DFT results

When an orthorhombic W2MoSi6(001) slab (C222) (film thickness 19.8 Å) is calculated with r2SCAN+rVV10, the work function Φ is 4.23 eV.

When a (110)-oriented film of Al (ca. 7 Å thick, outermost aluminum exchanged for indium) is calculated with r²SCAN, the work function Φ is 3.97 eV.